* Ga$_{2}$V$_{2}$O$_{7}$ (C2/m, no. 12), (010) surface plane, 8.5 Å thick film: r2SCAN meta-GGA highest spin magnetic moment among all atomic sites 0.832 Bohr magnetons
* Ba$_{2}$PtNi (R3m, no. 160), (11-20) surface plane, 8.6 Å thick film: DFT-LDA (remark: doubtful: the smearing may have much effect on the result) highest spin magnetic moment among all atomic sites 0.001 Bohr magnetons